{"compound": "Ca₂RhIn₃", "space_group": "P6₃/mmc", "system": "(101̄0) slab, 15.3 Å film", "method": "PET-OMat-S (machine-learned potential)", "surface energy [J m-2]": 0.6}
{"compound": "LaCoPO", "space_group": "P4/nmm", "system": "(100) surface, 7.8 Å film", "method": "DFT-PBEsol", "surface energy [J m-2]": 1.1}
{"compound": "CaCuSn", "space_group": "P6̄2m", "system": "(101̄0) slab, 6.4 Å film", "method": "PET-OMAD-S (machine-learned potential)", "surface energy [J m-2]": 0.8}
{"compound": "MgCoAs", "space_group": "Pnma", "system": "(010) slab, 7.9 Å film", "method": "DFT-PBEsol", "surface energy [J m-2]": 1.2}
{"compound": "GaAs (gallium monoarsenide)", "space_group": "P4₂/mnm", "system": "(100) slab, 6.9 Å film", "method": "r²SCAN+D3(BJ)", "surface energy [J m-2]": 0.6, "experiment": "GaAs (F-43m): surface energy = 0.73 J/m² (single crystal, (110) face, indentation bend fracture)"}
{"compound": "HfCuSi₂", "space_group": "P4/nmm", "system": "(100) slab, 5.5 Å film", "method": "DFT-PBEsol", "surface energy [J m-2]": 2.2}
{"compound": "V₂MoO₆", "space_group": "P4₂/mnm", "system": "(100) slab, 4.7 Å film", "method": "DFT-r2SCAN", "surface energy [J m-2]": 1.2}
{"compound": "NbAu₄", "space_group": "I4/mmm", "system": "(001) slab, 10.2 Å film", "method": "HSEsol", "remark": "doubtful: it includes the strain energy of another functional's geometry", "surface energy [J m-2]": 1.1}